Calculated properties

K2BO2(OH) (Pnma) | r2SCAN | energy offset between the first and second valence bands 0.00 eV
Ba2In2O5 (Ima2) | r2SCAN | energy offset between the first and second valence bands 0.50 eV
P2-type NaCoO₂ | r2SCAN+U | energy offset between the first and second valence bands 0.05 eV
Th2Ta6O19 (P63/mcm) | r2SCAN | energy offset between the first and second valence bands 0.00 eV
PbAl2Cl8 (C2/c) | r2SCAN+rVV10 | energy offset between the first and second valence bands 0.00 eV
PbZnIn2O6 (R3) | r2SCAN | energy offset between the first and second valence bands 0.00 eV
F8 Ge1 Sr2 (C2/m) | r2SCAN | energy offset between the first and second valence bands 0.07 eV
CaAgAs (P4/nmm) | r2SCAN | energy offset between the first and second valence bands 0.00 eV
Cl5 Cs4 Rb1 (I4/mmm) | r2SCAN+rVV10 | energy offset between the first and second valence bands 0.00 eV
Ge2 S1 Se3 (Cm) | r2SCAN+rVV10 | energy offset between the first and second valence bands 0.19 eV
O7 Rb2 W2 (Pbam) | r2SCAN | energy offset between the first and second valence bands 0.00 eV
I1 O1 Pa1 S1 (R3m) | r2SCAN+rVV10 | energy offset between the first and second valence bands 0.00 eV
BaSrGe (Pnma) | r2SCAN | energy offset between the first and second valence bands 0.21 eV
CeAgVO5 (C2/c) | r2SCAN | energy offset between the first and second valence bands 0.00 eV
C16H15NO4S (P-1) | r2SCAN+rVV10 | energy offset between the first and second valence bands 0.03 eV
Ca2 La1 Li1 Te4 (P2/m) | r2SCAN+rVV10 | energy offset between the first and second valence bands 0.00 eV
La2 Pd1 S3 (C2/c) | r2SCAN+rVV10 | energy offset between the first and second valence bands 0.40 eV
Th(C₂O₄)₂·4H₂O (C2/c) | r2SCAN+rVV10 | energy offset between the first and second valence bands 0.00 eV
C₁₆H₁₄N₄O₆ (C2/c) | r2SCAN+rVV10 | energy offset between the first and second valence bands 0.00 eV
C₁₉H₁₆BrNO (P2₁) | r2SCAN+rVV10 | energy offset between the first and second valence bands 0.00 eV
Dy2 Li3 Se6 Sm1 (C2/m) | r2SCAN | energy offset between the first and second valence bands 0.06 eV
Cl6 K1 Nb1 (C2/c) | r2SCAN+rVV10 | energy offset between the first and second valence bands 0.00 eV
Bi2 Ca1 O6 Te1 (R3) | r2SCAN | energy offset between the first and second valence bands 0.82 eV
B1 La1 O3 (Ama2) | r2SCAN | energy offset between the first and second valence bands 0.49 eV
Hg1 K1 O2 Rb1 (I4mm) | r2SCAN | energy offset between the first and second valence bands 0.00 eV
Cu1 Ga1 Se3 Zr1 (Cmcm) | r2SCAN | energy offset between the first and second valence bands 0.01 eV
C6 F5 O1 Tl1 (P1̄) | r2SCAN+rVV10 | energy offset between the first and second valence bands 0.06 eV
tavorite-type LiMg(SO₄)F | r2SCAN | energy offset between the first and second valence bands 0.05 eV
As1 S3 Sr1 (P2₁/c) | r2SCAN+rVV10 | energy offset between the first and second valence bands 0.00 eV
Ca3Ce2ZrN6 (C2/m) | r2SCAN | energy offset between the first and second valence bands 0.09 eV
Rb2LiPO4 (Cmc21) | r2SCAN | energy offset between the first and second valence bands 0.00 eV
Al2 K3 P3 (P2₁/m) | r2SCAN+rVV10 | energy offset between the first and second valence bands 0.24 eV